Formula & Space group & System & Theory & Nearest-neighbor P-Sb distance (charge state -1) [angstrom] & P dopant offset from the lattice site at q = -1 [angstrom] \\
\hline
rhombohedral Sb2Te3 & R-3m & P on Te's site, on the 6c site with 3 Sb neighbours at a mean 3.00 Å & HSE06 & 2.61 & 0.22 \\